Simulation summary

Calculations on Na3CrO4 (space group No. 121) with PET-OMat-S (machine-learned potential) yield a bulk modulus of 47 GPa.
Calculations on SnPt23Al8 (space group No. 123) with SOGGA yield a mean density of states in a window of roughly ±0.4 eV centred on EF of 0.435 states/eV per atom.
Calculations on TaW3Nb (space group No. 42) with WC yield a mean density of states in a window of roughly ±0.4 eV centred on EF of 0.590 states/eV per atom.
Calculations on the (1 0 1) surface of Hf4FeGa (space group No. 124) (8.3-Å-thick slab) with r2SCAN meta-GGA yield a surface formation energy of 2.04 J/m2.
Calculations on a (11-20)-cut slab of MgCd2HgTe4 (thickness of about 9 Å, with substitution of the outermost Te by Se) with HSEsol yield a calculated direct gap Eg,dir of 1.817 eV.
Calculations on Ti6VRh5 (space group No. 65) with PBEsol+DMFT yield a maximum dynamically screened moment of a d shell in the paramagnetic state of 0.158 Bohr magnetons, a maximum short-time (τ = 0) d-shell moment of 1.859 Bohr magnetons and a quasiparticle mass enhancement 1/Z of 1.176.
Calculations on TiWMo2Se4Te4 (space group Cm) with HSE06+D3(BJ) yield a calculated band gap of 0.00 eV.
With HSE06 hybrid DFT, we obtain for Sc6SnGeS4 (space group No. 12) (remark: doubtful: it includes the strain energy of another functional's geometry) a ΔH_mix relative to Sc3GeS2 (P-3m1) and Sc3SnS2 (P-3m1) of 31.73 meV atom⁻¹.
Calculations on the (100) surface of Fe3RhPd2 (space group Cmmm) (7.5 Å film) with MS1 yield a mean density of states in a window of roughly ±0.2 eV centred on EF of 0.729 states/eV per atom, a degree of spin polarisation around EF of -60.42 % and a max. atomic spin moment ms of 3.299 Bohr magnetons.
Calculations on a neutral Fe vacancy in Fe2Zn2OTe3 (space group No. 17) (supercell size: 32 atoms, reference: pure elements) with BEEF-vdW (remark: doubtful: it includes the strain energy of another functional's geometry) yield an E_form of -1.20 eV.
Calculations on Co5CuGa4 (space group No. 123) with MACE-MPA-0 (machine-learned potential) yield an E_f of -0.19 eV atom⁻¹.
Calculations on a substitutional I impurity at the Te site in Cd2SeTe (space group No. 156) (substituted fraction x = 1/9) with r2SCAN meta-GGA (remark: doubtful) yield a substitution energy of 0.60 eV.
With HSE06+D3(BJ), we obtain for a neutral Ga-on-S antisite (site 3 of 3) in Ga2TeS (space group Cm) (36-atom cell) a calculated widest gap in the density of states around EF of 0.365 eV and a calculated energy gap between occupied and unoccupied states of 0.000 eV.
Calculations on a substitutional Zr impurity at the Sc site in Sc2RuBi (space group No. 123) (substituted fraction x = 1/16) with r²SCAN+rVV10 yield a mean density of states in a window of roughly ±0.4 eV centred on EF of 0.391 states/eV per atom.
Calculations on CaNiAsN (space group No. 129) with DFT-LDA (remark: doubtful: it includes the strain energy of another functional's geometry) yield an E_f of -0.90 eV atom⁻¹.
Calculations on the (1 0 0) surface of Sc4GeO8 (space group No. 12) (15.1-Å-thick slab) with HSEsol yield a calculated direct gap Eg,dir of 4.919 eV.